Compound & Space group & Case & Functional & Remark & Result \\
\hline
K2PdTe2 & Cmc21 & - & DFT-HSE06 & doubtful & R(589 nm) 33.08 %; optical constant k at λ = 589 nm 0.334 \\
TiSn3SSe7 & Pm & - & DFT (LDA) & - & R(589 nm) 34.66 %; optical constant n at 589 nm 3.345; optical constant k at λ = 589 nm 1.264; optical constant n at 193 nm 1.250; optical constant k at λ = 193 nm 2.474 \\
intermetallic TiW2Mn & P4/nmm & ε_biax = -1.2% in the (001) plane & MGGAC & - & R(589 nm) 54.34 %; optical constant n at 589 nm 4.047; optical constant k at λ = 589 nm 3.159; optical constant n at 193 nm 1.370; optical constant k at λ = 193 nm 3.100 \\
Nb3Co2NiSi3 (niobium cobalt nickel silicide) & P3m1 & +2% [0001] uniaxial strain, lateral dimensions fixed & DFT-PBEsol & - & R(589 nm) 54.15 %; optical constant n at 589 nm 4.867; optical constant k at λ = 589 nm 2.835; optical constant n at 193 nm 1.398; optical constant k at λ = 193 nm 2.628 \\
NiAuSb4 (nickel gold antimonide) & P4/mmm & - & TM & - & R(589 nm) 71.30 %; optical constant n at 589 nm 2.120; optical constant k at λ = 589 nm 4.451; optical constant n at 193 nm 0.857; optical constant k at λ = 193 nm 2.228 \\
V7Ru & I4/mmm & - & DFT-PBEsol & - & R(589 nm) 63.24 %; optical constant n at 589 nm 3.559; optical constant k at λ = 589 nm 4.236; optical constant n at 193 nm 0.816; optical constant k at λ = 193 nm 2.378 \\
Ge4S2SeTe & P4/mmm & - & DFT-r2SCAN & - & R(589 nm) 68.77 %; optical constant n at 589 nm 4.643; optical constant k at λ = 589 nm 5.257; optical constant n at 193 nm 0.786; optical constant k at λ = 193 nm 1.408 \\
Hf4ZrRh & P4/mmm & +1% uniaxial strain along [001] & DFT-r2SCAN & - & R(589 nm) 49.73 %; optical constant n at 589 nm 3.054; optical constant k at λ = 589 nm 2.804; optical constant n at 193 nm 1.477; optical constant k at λ = 193 nm 2.181 \\
Ge4SSeTe2 & I-42m & - & DFT-r2SCAN & - & R(589 nm) 43.74 %; optical constant n at 589 nm 2.918; optical constant k at λ = 589 nm 2.323; optical constant n at 193 nm 1.130; optical constant k at λ = 193 nm 2.041 \\
Fe3NiN4 & P-43m & - & rSCAN & - & R(589 nm) 66.43 %; optical constant n at 589 nm 2.662; optical constant k at λ = 589 nm 4.279; optical constant n at 193 nm 1.155; optical constant k at λ = 193 nm 1.593 \\
H4Pb2CuO4I2 & P4mm & - & evGW@r2SCAN & - & R(589 nm) 8.739 %; optical constant n at 589 nm 1.839; optical constant k at λ = 589 nm 0.000; optical constant n at 193 nm 2.213; optical constant k at λ = 193 nm 0.059 \\
Hg2Sn2S3Te & P4mm & - & DFT (LDA) & - & R(589 nm) 51.39 %; optical constant n at 589 nm 4.112; optical constant k at λ = 589 nm 2.776; optical constant n at 193 nm 1.278; optical constant k at λ = 193 nm 1.617 \\
intermetallic NbRh & P2/m & - & DFT-r2SCAN & - & R(589 nm) 60.93 %; optical constant n at 589 nm 3.284; optical constant k at λ = 589 nm 3.907; optical constant n at 193 nm 1.091; optical constant k at λ = 193 nm 2.866 \\
TiCo2NiSi5 (titanium cobalt nickel silicide) & P3m1 & - & M11-L & - & R(589 nm) 46.06 %; optical constant n at 589 nm 4.105; optical constant k at λ = 589 nm 2.093; optical constant n at 193 nm 1.817; optical constant k at λ = 193 nm 2.666 \\
intermetallic MoIr3Pt4 & I4/mmm & - & DFT-r2SCAN & - & R(589 nm) 73.33 %; optical constant n at 589 nm 3.007; optical constant k at λ = 589 nm 5.390; optical constant n at 193 nm 1.062; optical constant k at λ = 193 nm 1.907 \\
intermetallic TaFeGa5 & P4/mmm & - & DFT-r2SCAN & - & R(589 nm) 50.36 %; optical constant n at 589 nm 3.411; optical constant k at λ = 589 nm 2.834; optical constant n at 193 nm 1.580; optical constant k at λ = 193 nm 3.224 \\